Calculated properties

r2SCAN+rVV10 gives InGaTe2 in P-6m2, hexagonal (remark: doubtful: it includes the strain energy of another functional's geometry) a formation energy from the elements of -0.41 eV per atom.